Computed values

HSE06-D3(BJ)//r2SCAN+rVV10 gives the reaction Mg* + CH3CN(g) → Mg(CH3CN)* at a top Mg atom (originally bonded to 5 Cl) on MgCl$_{2}$(10$\bar{1}$4) (surface area of 1.56 nm² per cell) (remark: not checked against measurements) a reaction energy ΔE for taking up the ligand of -0.90 eV.